Simulation summary

Q: What does HSE06 give for O on C's site with added H near the interface of nitrided SiO2 on the polar faces of 4H-SiC (4H-SiC (0001) Si-face/SiO₂ after nitridation, interface 1, 6.8 Å into the 4H-SiC) (remark: one site in one model; the passivant doesn't stay bonded at the defect)?
A: The total spin magnetization in charge state -1 is 0.00 μ_B.

Q: What does HSE06 give for the S-decorated V_O near the interface between the (001) face of monoclinic HfO₂ and amorphous SiO₂ (z = 0.7 Å into m-HfO₂, with z = 0 at interface 1) (remark: one site in one model)?
A: The total spin magnetization in charge state 0 is 0.00 μ_B, the shortest bond distance from the S atom, to a neighbouring Hf, charge state 0 is 2.353 Å and the IAO charge on the sulfur atom (q = 0) is -0.54 e.